First-principles data

According to HSE03, the (100) surface of TaNbWSi6 (space group Fmm2) (4.6 Å film) has a work function of 4.33 eV.